{"formula": "CsTl2AcCl6", "sg": "R3, No. 146", "xc": "r²SCAN shifted to the HSE06 gap + SOC", "ordinary refractive index at 589 nm": 1.84, "n (E ∥ c, λ = 589 nm)": 1.81}
{"formula": "PdAu2Zn", "sg": "P4/mmm, No. 123", "xc": "r²SCAN", "density of states at the Fermi level with spin-orbit coupling [per eV per atom]": 0.17}
{"formula": "CaSc2GaO", "sg": "P4/mmm", "xc": "r²SCAN", "ε″ (interband, 0.5 eV)": 1.2, "ε″ (interband, 0.75 eV)": 2.1, "ε″ (interband, 1 eV)": 13, "ε″ (interband, 1.25 eV)": 19, "ε″ (interband, 1.5 eV)": 27, "ε″ (interband, 2 eV)": 23}
{"formula": "NaSc3(H2PO3)6(HPO3)2", "sg": "P-1, No. 2", "xc": "r²SCAN", "hole effective mass along [101] [m_e]": 12}